Computed values

| Formula | System | Method | Remark | Result |
|---|---|---|---|---|
| amorphous Ga-Zn oxide (Ga:Zn = 1:2) | Zn atom (bonded to 4 O; 2.62 Å from the defect) at an O vacancy holding two H (charge +2; as one H on metal and a hydroxyl; the missing O was bonded to 2 Ga and 1 Zn; nearest metals Ga at 1.9 Å, Ga at 1.9 Å, Ga at 2.9 Å, Zn at 3.0 Å and Zn at 3.3 Å) | r2SCAN | not checked against measurements; a learned potential made the glass; without the cell's charged background, about 0.2 eV higher per unit of positive charge; with the core hole its sign may differ | initial-state Zn 1s core-level binding energy shift relative to the Zn average in the defect-free film 0.54 eV; defect-induced initial-state shift in the Zn 1s binding energy of the same atom 0.51 eV |
| the reaction SiHCl3* → SiCl3* + H* on Si-terminated C54-TiSi2(111) precovered with 3.7 N(CH3)2 per nm² | 1.36 nm² cell | optB88-vdW//rev-vdW-DF2 | the same calculation in rev-vdW-DF2 missed its lab check on clean surfaces' barriers; the barrier may be too high, as the path starts above the reactants' lowest state; the layer rearranges into a higher form than its reference, and a lower one may exist; DFT didn't follow the whole path | barrier height from the adsorbed reactant to the transition state 1.03 eV; apparent activation barrier, referenced to the gas-phase reactant 0.50 eV |